Calculations on the (001) surface of Fe2CoO3 [I4/mmm] (12.6 Å film) with GGA-PBEsol yield a surface energy of 0.6 J/m2. With r²SCAN, we obtain for a (100)-oriented HfZrN surface [Cmmm, No. 65] (11.2 Å film) a surface energy of 2.3 J/m2. With r²SCAN, we obtain for a (010)-oriented Ni3Te2 surface [P21/m, No. 11] (5.7 Å film) (remark: doubtful: it includes the strain energy of another functional's geometry) a surface energy of 0.8 J/m2. Calculations on the (110) surface of FeNi2 [I4/mmm] (8.9 Å film) with SevenNet-l3i5 (machine-learned potential) yield a surface energy of 2.0 J/m2. With GGA-PBEsol, we obtain for the (10-10) surface of Nb2C [P-3m1] (13.5 Å film) a surface energy of 3.4 J/m2. With GGA-PBE, we obtain for a (11-20)-oriented In2GaAlN4 surface [P3m1, No. 156] (8.4 Å film) a surface energy of 1.2 J/m2. Calculations on a (11-20)-oriented Cd2PI surface [P3m1, No. 156] (6.5 Å film) with GGA-PBEsol yield a surface energy of 0.3 J/m2. Calculations on the (001) surface of PtNi2 [P2/m] (6.3 Å film) with vdW-DF-cx (remark: doubtful: it includes the strain energy of another functional's geometry) yield a surface energy of 2.2 J/m2. With PET-MAD-S 1.6 (machine-learned potential), we obtain for the (100) surface of K5Cl3Br2 [C2/m] (13.3 Å film) a surface energy of 0.4 J/m2. With LDA, we obtain for a (110)-oriented TiNbRuAl2 surface [I4mm, No. 107] (8.7 Å film) (remark: doubtful: it includes the strain energy of another functional's geometry) a surface energy of 2.2 J/m2. With PET-MAD-S 1.6 (machine-learned potential), we obtain for the (100) surface of In2GaAs3 [I-4m2] (4.2 Å film) a surface energy of 0.5 J/m2. With r²SCAN, we obtain for a (100)-oriented GeSi2C2Sn surface [Imm2, No. 44] (9.3 Å film) a surface energy of 1.6 J/m2. With MACE-MPA-0 (machine-learned potential), we obtain for the (110) surface of PtNiSi [F-43m] (3.9 Å film) a surface energy of 1.5 J/m2. With r²SCAN, we obtain for a (010)-oriented CoNiSi2 surface [Pmc21, No. 26] (11.5 Å film) (remark: doubtful: it includes the strain energy of another functional's geometry) a surface energy of 3.3 J/m2. Calculations on a (001)-oriented arsenopyrite iron sulfarsenide surface (10.7 Å film) with GGA-PBE (remark: doubtful) yield a surface energy of 1.1 J/m2. With GGA-PBEsol, we obtain for a (001)-oriented B20-type manganese monogermanide surface (4.8 Å film) (remark: doubtful: it includes the strain energy of another functional's geometry) a surface energy of 1.6 J/m2. With GGA-PBE, we obtain for a (101)-oriented bismuth oxytelluride surface [I4/mmm, No. 139] (7.7 Å film) a surface energy of 0.3 J/m2. Calculations on a (110)-oriented chalcopyrite copper aluminum telluride surface (4.2 Å film) with PBE+D3(BJ) (remark: doubtful: it includes the strain energy of another functional's geometry) yield a surface energy of 0.5 J/m2. Calculations on a (010)-oriented Na6ZnGe2 surface [C2/m, No. 12] (7.8 Å film) with PBEsol+D3(BJ) (remark: doubtful: it includes the strain energy of another functional's geometry) yield a surface energy of 0.7 J/m2. With PET-MAD-S 1.6+D3(BJ) (machine-learned potential), we obtain for the (11-20) surface of Zr2IrAuSn2 [R3m] (9.0 Å film) a surface energy of 2.0 J/m2. With PET-OMat-S (machine-learned potential), we obtain for a (11-20)-oriented Pb3CdS4 surface [R-3m, No. 166] (6.1 Å film) a surface energy of 0.4 J/m2. Measurements on Al2O3 (phase not stated) find a mean surface energy of 0.905 J/m² (face). Calculations on the (010) surface of Al2O3 [Pbcn] (7.2 Å film) with rigid-ion Morse (force field) yield a surface energy of 3.1 J/m2. With LDA, we obtain for a (010)-oriented orthorhombic copper germanium selenide surface [Imm2, No. 44] (11.9 Å film) (remark: doubtful: it includes the strain energy of another functional's geometry) a surface energy of 0.4 J/m2. Calculations on a (11-20)-oriented SnSi3C4 surface [P3m1, No. 156] (6.4 Å film) with GGA-PBEsol yield a surface energy of 2.2 J/m2. Calculations on a (010)-oriented Zr2CN surface [C2/m, No. 12] (8.2 Å film) with GGA-PBE yield a surface energy of 2.9 J/m2. Measurements on Fe (δ, Im-3m) find a mean surface energy of 2.08 J/m² (solid at melting point). Calculations on a (111)-oriented iron surface [Fm-3m, No. 225] (11.8 Å film) with GGA-PBEsol (remark: doubtful) yield a surface energy of 3.2 J/m2. As measured, K (Im-3m) has a mean surface energy of 0.12 J/m². Calculations on a (001)-oriented body-centered cubic potassium metal surface (15.6 Å film) with WC (remark: doubtful: it includes the strain energy of another functional's geometry) yield a surface energy of 0.1 J/m2. With MACE-MPA-0 (machine-learned potential), we obtain for a (10-11)-oriented magnesium metasilicate ilmenite surface (8.0 Å film) a surface energy of 1.6 J/m2. Measurements on SrF2 (fluorite, Fm-3m) find a surface energy of 0.42 J/m² (controlled cleavage). Calculations on a (110)-oriented cubic strontium fluoride surface [Fm-3m, No. 225] (4.1 Å film) with GGA-PBEsol yield a surface energy of 0.5 J/m2. Calculations on a (11-20)-oriented InGaAlAs3 surface [P3m1, No. 156] (4.1 Å film) with GGA-PBEsol yield a surface energy of 0.5 J/m2. As measured, ZrO2 (monoclinic, P21/c) has a mean surface energy of 3.4 J/m² (surface enthalpy, anhydrous surface, averaged over facets, calorimetry on nanoparticles). With GGA-PBEsol, we obtain for a (100)-oriented ferroelectric orthorhombic zirconium dioxide surface (7.9 Å film) (remark: doubtful: the cells may differ in a second way, such as a distortion that only some of them made, so their differences needn't come from the stated change) a surface energy of 1.4 J/m2. With GGA-PBE, we obtain for a (11-20)-oriented Ge3C surface [R3m, No. 160] (7.1 Å film) (remark: doubtful: it includes the strain energy of another functional's geometry) a surface energy of 0.5 J/m2.